Simulation summary

Q: What does DFT-PBEsol give for the band of the Si-H stretch of SiH bonded to Ge and two Si (one mode per cell) at the reacting site after the step SiH2Cl2(g) → SiHCl2* + H* (at two bonded surface atoms (bare Ge and bare Ge)) on otherwise H-terminated Si(110) (supercell cross-section 1.3 nm²) (remark: the product may have lower forms)?
A: The harmonic wavenumber is 2096 cm-1.

Task: estimate the r2SCAN+rVV10 result for the band of the rock of CH3 bonded to Si (the 2nd highest in wavenumber of 3 such; one mode per cell) at the reacting site before the step O-H* + O-SiMe2(NMe2)* → (O)2SiMe2* + HNMe2 (earlier: SiMe2(NMe2)2 binds at O-H and loses NMe2 as HNMe2) on OH-terminated amorphous SiO2 (4.1 OH nm⁻²) (supercell cross-section 1.5 nm²) (remark: such values missed their lab check in r2SCAN+rVV10; one small patch, and a learned potential made the glass).
Answer: harmonic wavenumber 743 cm-1 and harmonic wavenumber with D in place of H 574 cm-1

Task: estimate the RPBE at r2SCAN's lattice result for the (P_{Si} + H_{i}) complex in beta-silicon nitride (charge 0, Cs symmetry, local vibrational mode: the 3rd highest of 3, mostly of atoms other than the defect's H, in a phonon gap) (remark: its lab check passed, but had no case like this).
Answer: harmonic wavenumber 794 cm-1

Task: estimate the DFT-r2SCAN result for the (Si_{Hf} + N_{i}) complex in monoclinic hafnium dioxide (charge -1, at a 4-fold site of O, C1 symmetry, local vibrational mode: the 4th highest of 4, shared by the defect's Si and N) (remark: its lab check passed, but had no case like this; may lie within the host's longitudinal optical band).
Answer: harmonic wavenumber 846 cm-1, harmonic wavenumber (³⁰Si in place of ²⁸Si at the defect's Si) 840 cm-1 and harmonic wavenumber (¹⁵N in place of ¹⁴N at the defect's N) 834 cm-1